First-principles data

TASK run on AgCdVO4 (space group P1) finished: calculated TASK lowest direct band gap minus fundamental band gap = 0.02 eV
r²SCAN+rVV10 run on Rb2KGe3Cl9 (space group P3c1) finished: volumetric mass density = 2.83 g/cm^3, energy above the lowest-energy combination of other phases = 30 meV atom⁻¹, cohesive energy = 3.30 eV atom⁻¹
HSE06 run on Cs2HgTe2 (space group I4/mmm) finished: calculated band gap Eg = 2.42 eV
r²SCAN+rVV10 run on LiRaP (space group P4/nmm) finished: E_form = -1.00 eV atom⁻¹
r²SCAN+rVV10 run on Ga2TeSe2 (space group I41md) finished: calculated band gap Eg = 2.02 eV
r2SCAN run on SrAg2ZrF8 (space group I4/mmm) finished: r2SCAN high-frequency relative permittivity = 2.64
r²SCAN+rVV10 run on CuTe2I (space group P21/c) finished: hole effective mass in the heaviest direction = 2.13 m_0, vertical energy spacing from the valence band edge to the next band below = 0.25 eV, minimum interband spacing to the next-higher band over near-edge electron states = 0.00 eV, smallest energy separation to the next band among states near the valence band maximum = 0.00 eV, average in-plane hole effective mass = 1.40 m_0
r²SCAN, for one domain at 0 K run on La3AlO6 (space group Cmc21) finished: magnitude of the longitudinal piezoelectric coefficient d33 along c = 1.0 pC/N